{"formula": "CoSi2", "sg": "Fm-3m, #225", "case": "fluorite-type structure, in tension along [211], other stresses relaxed", "xc": "RPBE", "remark": "past the first instability in r2SCAN", "true stress in tension at 22.5% strain [GPa]": 26.1, "true stress in tension at 25% strain [GPa]": 26.4, "true stress in tension at 26.2% strain [GPa]": 26.1, "true stress in tension at 27.5% strain [GPa]": 24.1}